Computed values

| crystal | space group | method | calculated band gap Eg [eV] |
|---|---|---|---|
| AuFeLa₂N | P4/mmm | hybrid DFT (HSE06) | 0.00 |
| CaGe₄Pd₄Sc₂ | Immm | hybrid DFT (HSE06) | 0.00 |
| NiIr2Zn | C2/m | DFT (r2SCAN) | 0.00 |
| Cs₂Mg₂Po₃ | C2/m | hybrid DFT (HSE06) | 1.58 |